DFT results

- La4Pd5Cu2 (P2/m): DFT (r2SCAN) E_f -0.69 eV per atom
- Ba3CuZn3 (Imm2): r2SCAN+rVV10 E_f -0.12 eV per atom